Simulation summary

compound; space group; system; functional; lowest zone-centre optic mode frequency (negative when imaginary) [cm⁻¹]
ZnRh5; No. 123; +1.6% biaxial strain in the (001) plane; HSE06; 91.18
GaAlIn4P4Sb2; No. 1; -; MACE-MPA-0 (machine-learned potential); 46.17
NbTi2Sb; No. 40; -; SevenNet-0 (machine-learned potential); 93.75
CrAg2O2; No. 164; -; MACE-MPA-0 (machine-learned potential); 42.80